{"compound": "MgCd2O3", "space_group": "Cmc21", "system": "(100) facet, 15.8-Å-thick slab", "method": "SevenNet-l3i5+D3(BJ) (machine-learned potential)", "E_surf [J m-2]": 1.05}
{"compound": "Li2TlAsI6", "space_group": "R-3", "system": "(11-20) facet, 10.8-Å-thick slab", "method": "DFT-PBEsol", "E_surf [J m-2]": 0.15}
{"compound": "Ba3Au", "space_group": "Cmcm", "system": "(110) facet, 4.2-Å-thick slab", "method": "hybrid DFT (HSE06)", "remark": "doubtful: it includes the strain energy of another functional's geometry", "E_surf [J m-2]": 0.37}
{"compound": "TiRuSi", "space_group": "Pnma", "system": "(010) facet, 7.9-Å-thick slab", "method": "DFT (LDA)", "remark": "doubtful: it includes the strain energy of another functional's geometry", "E_surf [J m-2]": 2.83}